Relaxed structures from a DFT study of an adlayer of atomic C on Rh(100)

They can include metastable forms and reference structures, such as a clean host or a free molecule. Learned potentials proposed many of the starting structures, and made any amorphous part.

A slab (C18Rh80), relaxed in rev-vdW-DF2 with the first 48 atoms held:
98
Lattice="10.7803 0 0 0 10.7803 0 0 0 22.5" pbc="T T F"
Rh 0 0 6
Rh 2.695 0 6
Rh 5.39 0 6
Rh 8.085 0 6
Rh 0 2.695 6
Rh 2.695 2.695 6
Rh 5.39 2.695 6
Rh 8.085 2.695 6
Rh 0 5.39 6
Rh 2.695 5.39 6
Rh 5.39 5.39 6
Rh 8.085 5.39 6
Rh 0 8.085 6
Rh 2.695 8.085 6
Rh 5.39 8.085 6
Rh 8.085 8.085 6
Rh 1.347 1.347 7.906
Rh 4.043 1.347 7.906
Rh 6.738 1.347 7.906
Rh 9.433 1.347 7.906
Rh 1.347 4.043 7.906
Rh 4.043 4.043 7.906
Rh 6.738 4.043 7.906
Rh 9.433 4.043 7.906
Rh 1.347 6.738 7.906
Rh 4.043 6.738 7.906
Rh 6.738 6.738 7.906
Rh 9.433 6.738 7.906
Rh 1.347 9.433 7.906
Rh 4.043 9.433 7.906
Rh 6.738 9.433 7.906
Rh 9.433 9.433 7.906
Rh 0 0 9.811
Rh 2.695 0 9.811
Rh 5.39 0 9.811
Rh 8.085 0 9.811
Rh 0 2.695 9.811
Rh 2.695 2.695 9.811
Rh 5.39 2.695 9.811
Rh 8.085 2.695 9.811
Rh 0 5.39 9.811
Rh 2.695 5.39 9.811
Rh 5.39 5.39 9.811
Rh 8.085 5.39 9.811
Rh 0 8.085 9.811
Rh 2.695 8.085 9.811
Rh 5.39 8.085 9.811
Rh 8.085 8.085 9.811
C 2.801 2.641 11.715
C 5.596 2.678 11.747
Rh 9.514 4.006 11.676
Rh 1.337 9.467 11.743
Rh 6.935 1.307 11.819
Rh 9.574 1.391 11.828
Rh 3.977 6.668 11.815
Rh 6.729 6.711 11.774
C 10.7 8.085 11.793
Rh 6.699 9.486 11.796
Rh 3.964 9.557 11.813
Rh 1.362 4.011 11.888
Rh 4.152 4.088 11.921
Rh 6.925 4.094 11.901
Rh 9.336 6.629 11.865
Rh 9.322 9.503 11.926
Rh 1.369 6.676 11.952
C 5.291 8.076 11.954
Rh 1.459 1.274 12.1
Rh 4.209 1.344 12.372
C 2.523 10.297 13.116
C 7.834 9.784 13.339
C 10.571 1.308 13.492
C 1.764 3.769 13.802
C 7.125 4.03 13.82
C 9.3 6.55 13.807
C 1.564 6.784 14.028
Rh 10.769 8.023 14.042
Rh 2.775 8.3 13.971
Rh 0.083 5.218 14.115
Rh 2.917 5.367 14.07
Rh 5.471 8.181 14.077
Rh 8.667 2.77 14.181
Rh 5.697 5.388 14.16
Rh 6.429 0.206 14.322
C 4.843 1.479 14.278
Rh 8.103 8.064 14.324
Rh 0.95 10.688 14.382
Rh 9.089 0.07 14.466
Rh 3.41 2.846 14.64
Rh 0.519 2.65 14.739
Rh 3.686 10.718 14.683
Rh 8.29 5.317 14.924
C 6.693 6.892 14.914
Rh 6.124 2.809 15.075
C 4.361 4.391 15.132
C 10.42 9.561 15.136
C 7.651 1.381 15.167
C 9.85 3.942 15.219
C 4.144 8.928 15.19

A slab (C20Rh80), relaxed in rev-vdW-DF2 with the first 48 atoms held:
100
Lattice="10.7803 0 0 0 10.7803 0 0 0 22.5" pbc="T T F"
Rh 0 0 6
Rh 2.695 0 6
Rh 5.39 0 6
Rh 8.085 0 6
Rh 0 2.695 6
Rh 2.695 2.695 6
Rh 5.39 2.695 6
Rh 8.085 2.695 6
Rh 0 5.39 6
Rh 2.695 5.39 6
Rh 5.39 5.39 6
Rh 8.085 5.39 6
Rh 0 8.085 6
Rh 2.695 8.085 6
Rh 5.39 8.085 6
Rh 8.085 8.085 6
Rh 1.347 1.347 7.906
Rh 4.043 1.347 7.906
Rh 6.738 1.347 7.906
Rh 9.433 1.347 7.906
Rh 1.347 4.043 7.906
Rh 4.043 4.043 7.906
Rh 6.738 4.043 7.906
Rh 9.433 4.043 7.906
Rh 1.347 6.738 7.906
Rh 4.043 6.738 7.906
Rh 6.738 6.738 7.906
Rh 9.433 6.738 7.906
Rh 1.347 9.433 7.906
Rh 4.043 9.433 7.906
Rh 6.738 9.433 7.906
Rh 9.433 9.433 7.906
Rh 0 0 9.811
Rh 2.695 0 9.811
Rh 5.39 0 9.811
Rh 8.085 0 9.811
Rh 0 2.695 9.811
Rh 2.695 2.695 9.811
Rh 5.39 2.695 9.811
Rh 8.085 2.695 9.811
Rh 0 5.39 9.811
Rh 2.695 5.39 9.811
Rh 5.39 5.39 9.811
Rh 8.085 5.39 9.811
Rh 0 8.085 9.811
Rh 2.695 8.085 9.811
Rh 5.39 8.085 9.811
Rh 8.085 8.085 9.811
C 2.645 2.605 11.69
C 8.121 2.605 11.69
C 0.004 8.085 11.688
Rh 4.05 6.736 11.835
Rh 6.743 6.743 11.832
Rh 6.745 9.443 11.841
Rh 1.28 1.268 11.917
Rh 4.078 1.3 11.914
Rh 6.689 1.301 11.906
Rh 9.486 1.268 11.929
Rh 4.048 4.087 11.884
Rh 6.715 4.093 11.882
Rh 4.047 9.439 11.853
Rh 9.374 9.448 11.896
Rh 1.414 9.45 11.9
Rh 1.331 4.063 11.989
Rh 9.439 4.061 11.996
Rh 1.378 6.68 11.986
Rh 9.413 6.678 11.984
C 5.392 8.122 12.581
C 5.403 5.454 12.726
C 0.007 1.372 13.518
C 5.393 1.375 13.495
C 2.683 9.492 13.46
C 8.102 9.491 13.456
C 2.62 4.131 13.602
C 8.182 4.131 13.613
C 0.005 6.657 13.622
Rh 3.961 8.103 14.322
Rh 6.685 8.193 14.323
Rh 1.421 0.065 14.438
Rh 6.815 0.087 14.418
Rh 3.98 2.682 14.434
Rh 6.671 2.774 14.427
Rh 4.098 5.366 14.393
Rh 6.829 5.459 14.376
Rh 1.284 8.144 14.447
Rh 9.355 8.051 14.448
Rh 9.504 10.742 14.43
Rh 4.109 10.775 14.425
Rh 9.383 2.655 14.506
Rh 1.272 2.758 14.506
Rh 9.52 5.348 14.578
Rh 1.42 5.453 14.577
C 5.374 9.429 15.142
C 8.089 1.346 15.188
C 2.702 1.365 15.185
C 5.407 4.074 15.171
C 2.819 6.795 15.164
C 7.952 6.842 15.16
C 0.002 9.438 15.164
C 0.008 4.037 15.315

A slab (C20Rh80), relaxed in rev-vdW-DF2 with the first 48 atoms held:
100
Lattice="10.7803 0 0 0 10.7803 0 0 0 22.5" pbc="T T F"
Rh 0 0 6
Rh 2.695 0 6
Rh 5.39 0 6
Rh 8.085 0 6
Rh 0 2.695 6
Rh 2.695 2.695 6
Rh 5.39 2.695 6
Rh 8.085 2.695 6
Rh 0 5.39 6
Rh 2.695 5.39 6
Rh 5.39 5.39 6
Rh 8.085 5.39 6
Rh 0 8.085 6
Rh 2.695 8.085 6
Rh 5.39 8.085 6
Rh 8.085 8.085 6
Rh 1.347 1.347 7.906
Rh 4.043 1.347 7.906
Rh 6.738 1.347 7.906
Rh 9.433 1.347 7.906
Rh 1.347 4.043 7.906
Rh 4.043 4.043 7.906
Rh 6.738 4.043 7.906
Rh 9.433 4.043 7.906
Rh 1.347 6.738 7.906
Rh 4.043 6.738 7.906
Rh 6.738 6.738 7.906
Rh 9.433 6.738 7.906
Rh 1.347 9.433 7.906
Rh 4.043 9.433 7.906
Rh 6.738 9.433 7.906
Rh 9.433 9.433 7.906
Rh 0 0 9.811
Rh 2.695 0 9.811
Rh 5.39 0 9.811
Rh 8.085 0 9.811
Rh 0 2.695 9.811
Rh 2.695 2.695 9.811
Rh 5.39 2.695 9.811
Rh 8.085 2.695 9.811
Rh 0 5.39 9.811
Rh 2.695 5.39 9.811
Rh 5.39 5.39 9.811
Rh 8.085 5.39 9.811
Rh 0 8.085 9.811
Rh 2.695 8.085 9.811
Rh 5.39 8.085 9.811
Rh 8.085 8.085 9.811
C 2.656 2.604 11.69
C 8.133 2.605 11.69
C 10.776 8.085 11.689
Rh 4.039 6.743 11.832
Rh 6.731 6.736 11.834
Rh 4.036 9.442 11.841
Rh 1.293 1.267 11.929
Rh 4.089 1.301 11.905
Rh 6.7 1.3 11.913
Rh 9.498 1.269 11.918
Rh 4.061 4.092 11.882
Rh 6.728 4.088 11.882
Rh 1.407 9.447 11.897
Rh 6.734 9.439 11.852
Rh 9.366 9.451 11.899
Rh 1.338 4.061 11.995
Rh 9.447 4.063 11.991
Rh 1.368 6.678 11.984
Rh 9.403 6.68 11.987
C 5.39 8.123 12.583
C 5.379 5.453 12.725
C 5.386 1.376 13.493
C 10.773 1.371 13.518
C 2.678 9.492 13.456
C 8.098 9.492 13.459
C 2.6 4.132 13.61
C 8.163 4.131 13.604
C 10.776 6.657 13.623
Rh 6.819 8.103 14.322
Rh 4.096 8.196 14.323
Rh 3.965 0.09 14.417
Rh 9.359 0.065 14.438
Rh 6.799 2.681 14.433
Rh 4.109 2.777 14.427
Rh 6.684 5.366 14.392
Rh 3.952 5.461 14.376
Rh 1.426 8.05 14.447
Rh 9.497 8.144 14.445
Rh 1.276 10.742 14.43
Rh 6.671 10.775 14.422
Rh 1.396 2.655 14.502
Rh 9.507 2.758 14.506
Rh 1.262 5.347 14.577
Rh 9.362 5.453 14.579
C 5.407 9.431 15.143
C 2.69 1.347 15.188
C 8.077 1.365 15.184
C 5.374 4.075 15.17
C 2.829 6.843 15.16
C 7.962 6.795 15.164
C 10.778 9.438 15.164
C 10.775 4.035 15.315

A slab (C20Rh80), relaxed in rev-vdW-DF2 with the first 48 atoms held:
100
Lattice="10.7803 0 0 0 10.7803 0 0 0 22.5" pbc="T T F"
Rh 0 0 6
Rh 2.695 0 6
Rh 5.39 0 6
Rh 8.085 0 6
Rh 0 2.695 6
Rh 2.695 2.695 6
Rh 5.39 2.695 6
Rh 8.085 2.695 6
Rh 0 5.39 6
Rh 2.695 5.39 6
Rh 5.39 5.39 6
Rh 8.085 5.39 6
Rh 0 8.085 6
Rh 2.695 8.085 6
Rh 5.39 8.085 6
Rh 8.085 8.085 6
Rh 1.347 1.347 7.906
Rh 4.043 1.347 7.906
Rh 6.738 1.347 7.906
Rh 9.433 1.347 7.906
Rh 1.347 4.043 7.906
Rh 4.043 4.043 7.906
Rh 6.738 4.043 7.906
Rh 9.433 4.043 7.906
Rh 1.347 6.738 7.906
Rh 4.043 6.738 7.906
Rh 6.738 6.738 7.906
Rh 9.433 6.738 7.906
Rh 1.347 9.433 7.906
Rh 4.043 9.433 7.906
Rh 6.738 9.433 7.906
Rh 9.433 9.433 7.906
Rh 0 0 9.811
Rh 2.695 0 9.811
Rh 5.39 0 9.811
Rh 8.085 0 9.811
Rh 0 2.695 9.811
Rh 2.695 2.695 9.811
Rh 5.39 2.695 9.811
Rh 8.085 2.695 9.811
Rh 0 5.39 9.811
Rh 2.695 5.39 9.811
Rh 5.39 5.39 9.811
Rh 8.085 5.39 9.811
Rh 0 8.085 9.811
Rh 2.695 8.085 9.811
Rh 5.39 8.085 9.811
Rh 8.085 8.085 9.811
C 2.621 2.585 11.69
C 8.097 2.683 11.686
C 0.067 8.061 11.697
Rh 6.667 4.106 11.835
Rh 4.072 6.745 11.838
Rh 6.765 6.757 11.827
Rh 6.769 9.434 11.818
Rh 9.406 9.436 11.833
Rh 1.235 1.264 11.932
Rh 4.082 1.306 11.925
Rh 4.01 4.089 11.914
Rh 4.074 9.441 11.859
Rh 1.446 9.452 11.917
Rh 6.701 1.309 11.963
Rh 9.426 1.281 11.982
Rh 1.306 4.05 11.994
Rh 1.406 6.663 11.991
Rh 9.43 6.684 11.971
Rh 9.412 4.079 12.06
C 5.431 8.124 12.621
C 5.42 5.466 12.729
C 8.069 10.626 12.805
C 5.357 1.424 13.541
C 2.7 9.504 13.496
C 0.055 1.399 13.572
C 2.651 4.148 13.597
C 0.016 6.67 13.633
C 8.237 4.114 13.717
Rh 3.998 8.133 14.335
Rh 6.691 8.201 14.292
Rh 4.113 0.03 14.444
Rh 4.12 5.401 14.393
Rh 6.852 5.475 14.355
Rh 9.443 8.006 14.44
Rh 9.525 10.751 14.384
Rh 1.436 0.087 14.472
Rh 6.81 0.123 14.452
Rh 4.016 2.715 14.467
Rh 1.311 2.782 14.535
Rh 6.709 2.813 14.457
Rh 1.342 8.161 14.454
Rh 9.42 2.65 14.593
Rh 9.556 5.338 14.622
Rh 1.44 5.465 14.575
C 7.972 6.926 15.097
C 10.709 9.406 15.123
C 5.473 9.45 15.12
C 8.131 1.332 15.234
C 2.724 1.375 15.202
C 5.446 4.125 15.173
C 2.838 6.829 15.155
C 0.073 4.076 15.364
